Relaxed structures from a DFT study of an ordered monolayer of the sulfonic acid C4H10O3S (R-SO3H → RSO3* + H*, R = butyl, H* on a surface anion) on bare hexagonal La2O3(0001)

They can include metastable forms, forms that only their symmetry keeps from distorting, and reference structures, such as a clean host or a free molecule. Many lattices were held, and may come from another functional. Learned potentials proposed many of the starting structures, and made any amorphous part.

A slab (8 C, 20 H, 20 La, 36 O and 2 S atoms), relaxed in rev-vdW-DF2 with the first 25 atoms held:
86
Lattice="-9.8216 3.4023 0 0 -6.8046 0 0 0 36" pbc="T T F"
O -1.966 -5.671 1
O -7.859 -2.269 1
O -3.93 -2.269 1
O -0.001 -2.269 1
O -5.894 1.134 1
La -3.93 -4.537 1.603
La -0.001 -4.537 1.603
La -5.894 -1.135 1.603
La -1.965 -1.135 1.603
La -7.858 2.267 1.603
O -5.895 -3.402 3.106
O -1.966 -3.402 3.106
O -7.859 0 3.106
O -3.931 0 3.106
O -0.002 0 3.106
La -1.969 -5.674 4.585
La -7.862 -2.271 4.585
La -3.933 -2.271 4.585
La -0.005 -2.271 4.585
La -5.898 1.131 4.585
O -3.933 -4.539 5.241
O -0.004 -4.539 5.241
O -5.897 -1.137 5.241
O -1.968 -1.137 5.241
O -7.861 2.265 5.241
O -7.883 -2.302 7
O -3.912 -2.326 7.005
O -2.032 -5.643 7.061
O -9.755 1.158 7.08
O -5.903 1.168 7.16
La -0.009 -4.539 7.677
La -5.889 -1.168 7.694
La -1.969 -1.136 7.671
La -3.964 -4.52 7.776
La -7.828 2.322 7.778
O -5.899 -3.002 9.125
O -1.708 -3.349 9.314
O -3.709 -0.367 9.257
O -0.294 0.057 9.31
O -8.145 -0.427 9.361
O -7.771 2.16 10.372
O -4.025 -4.666 10.5
La -1.99 -5.705 10.633
La -9.796 1.103 10.623
La -7.786 -2.306 10.75
La -4.016 -2.308 10.669
La -5.919 1.026 11.169
O -5.881 -1.199 11.459
O -2.04 -1.139 11.62
O -0.01 -4.52 11.732
H -1.911 -1.121 12.588
H -0.226 -4.629 12.68
O -9.469 2.585 12.847
O -3.444 -3.224 13.044
O -7.134 -3.523 13.09
O -7.728 0.897 13.184
O -2.245 -5.341 13.362
O -4.691 1.478 13.412
S -8.156 2.282 13.471
S -3.46 -4.556 13.679
H -3.814 -1.574 14.774
H -6.228 -1.104 14.985
H -0.09 -6.227 15.139
H -5.48 -3.506 15.132
H -8.243 -2.221 15.16
C -8.406 2.434 15.233
C -3.465 -4.219 15.44
H -9.118 1.637 15.506
C -8.918 -2.977 15.598
H -2.485 -3.771 15.669
C -4.308 -1.793 15.734
H -7.431 2.208 15.695
C -4.634 -3.291 15.808
H -3.527 -5.204 15.928
C -5.569 -0.936 15.853
H -5.331 0.138 15.864
H -3.588 -1.539 16.536
H -4.973 -3.542 16.83
H -6.131 -1.173 16.774
H -0.64 -4.551 17.042
C -9.001 -2.766 17.111
H -8.767 -0.602 17.053
C -9.463 -1.352 17.464
H -8.01 -2.956 17.562
H -9.691 3.296 17.553
H -9.52 -1.201 18.552
